{"formula": "reaction Ir(MeCp)(chd)* + O* → Ir(cyclo[CH2CHCHCHCHCH])(MeCp)* + OH* on Ir(211) precovered with 7.7 O per nm²", "case": "1.82 nm² cell, chd: 1,3-cyclohexadiene", "xc": "harmonic transition-state theory on rev-vdW-DF2", "remark": "this method missed its lab check on clean surfaces' barriers; an adsorbate's ring lies on the surface, and has nearly left its metal; an adsorbed state may be short-lived; the barrier may be far too high, as the path may not begin at the reactant's lowest pose; may be too fast, as any rise to the separated fragments isn't counted", "log10 of the forward rate constant in site⁻¹ s⁻¹ at 200 °C and unit coverages": -2.2, "log10 of the forward rate constant in site⁻¹ s⁻¹ at 300 °C and unit coverages": 0.2, "log10 of the forward rate constant in site⁻¹ s⁻¹ at 400 °C and unit coverages": 1.8}
{"formula": "the reaction Si2H6* → 2 SiH3* on Rh(111) precovered with 2.5 Me-amd per nm²", "case": "1.57 nm² cell, Me-amd: N,N'-dimethylacetamidinate", "xc": "harmonic transition-state theory on optB88-vdW//rev-vdW-DF2", "remark": "the same calculation in rev-vdW-DF2 missed its lab check on clean surfaces' barriers; it may split as it lands; the path may rise further; only an estimate, as no saddle converged; further bonds break past the saddle", "log10(k1/s⁻¹), forward step, T = 200 °C": 11.4, "log10(k1/s⁻¹), forward step, T = 300 °C": 11.4, "log10(k1/s⁻¹), forward step, T = 400 °C": 11.4}
{"formula": "step MoOCl4* + Al* → MoOCl3* + AlCl* on Mo(321) with a preadsorbed Al coverage of 5.4 nm⁻²", "case": "slab area 1.11 × 10⁻¹⁴ cm² per cell", "xc": "harmonic transition-state theory on r2SCAN+rVV10//rev-vdW-DF2", "remark": "the same calculation in rev-vdW-DF2 missed its lab check on clean surfaces' barriers; an adsorbed state may be short-lived; it may split as it lands; only an estimate, as no saddle converged; may be too fast, as any rise to the separated fragments isn't counted", "log10 of the forward rate constant in site⁻¹ s⁻¹ at 200 °C and unit coverages": 8.3, "log10 of the forward rate constant in site⁻¹ s⁻¹ at 300 °C and unit coverages": 9.1, "log10 of the forward rate constant in site⁻¹ s⁻¹ at 400 °C and unit coverages": 9.6}
{"formula": "reaction Ru(CH2CHCHCH2)(PhEt)* → Ru(PhEt)* + CH2CHCHCH2* on Ru(0001) precovered with 5.0 O per nm²", "case": "1.59 nm² cell, PhEt: ethylbenzene", "xc": "harmonic transition-state theory on RPBE//rev-vdW-DF2", "remark": "a pose with a barely broken bond is lower; an adsorbed state may be short-lived; the barrier may be far too high, as the path may not begin at the reactant's lowest pose; DFT didn't follow the whole path; may be too fast, as any rise to the separated fragments isn't counted; the reactant is unbound in this method, so this means little", "log10(k1/s⁻¹), forward step, T = 200 °C": 4.4, "log10(k1/s⁻¹), forward step, T = 300 °C": 6.2, "log10(k1/s⁻¹), forward step, T = 400 °C": 7.4}